Computed values

[HSE12s] LaAuGaAl2, (100) film, about 9 Å thick ({100} on the underlying tetragonal axes), with Sn for the outermost Al: WF = 4.16 eV
[r²SCAN] Sc4InGaN2 [P-6m2], neutral Ga on the N site, vs. pure elements, 32 atoms/cell: energy of formation = 6.84 eV
[r²SCAN] Ga2Al2NP3 [P3m1], (11-20) surface plane, film 5.5 angstroms in thickness (remark: doubtful: it includes the strain energy of another functional's geometry): surface energy σ = 0.73 J/m^2
[r²SCAN] CaMgGa2 [Fm-3m], (110) surface, 12.2 Å film: surface energy σ = 0.66 J/m^2